We ran PBEsol on Mn<sub>4</sub>Fe<sub>8</sub>NiPd (C2, No. 5) (remark: doubtful) and found that its average distance from the Pd site to its 12 nearest neighbors is 2.525 angstrom. We ran r2SCAN on WPd2Ni2 (C2/m) and found that its average distance from the Pd site to its 12 nearest neighbors is 2.671 angstrom.